Computed values

Zr2InN MAX phase, ε_biax = +1.5% in the (0001) plane by r2SCAN meta-GGA (remark: without LO-TO splitting) => top zone-centre optical mode 486 cm^-1
TaAu (P4/mmm), keeping the TaPt lattice by HISS => electronic DOS in a window of about ±0.2 eV centered on the Fermi energy 0.464 states/eV per atom, average Fermi velocity 8.438 10⁵ m/s
SrO4 (C2/c) by HSE06 hybrid DFT => compression modulus 63 GPa
Sc3GeTe2 (Immm), keeping the Sc3SiTe2 lattice by HSE06 hybrid DFT => calculated VBM–CBM gap 0.00 eV
Nb5In (P4/mmm), ε_biax = +1.2% in the (001) plane by AM05 => calculated VBM–CBM gap 0.00 eV
AgBiF4 (P4/mmm) by DFT (PBEsol) (remark: doubtful) => hole eff. mass (directional harmonic avg.) 4.674 m_0
CdMgSSe (R3m), +1.5% (0001) biaxial strain, out-of-plane dimension fixed by r2SCAN meta-GGA => total (electronic + ionic) dielectric constant 8.2
In2GaAl2As5 (Imm2) by DFT (PBEsol) => longitudinal sound velocity v_l (polycrystalline) 4.744 km/s, isotropic aggregate V_S 2.637 km/s, Θ_D (elastic) 299.8 K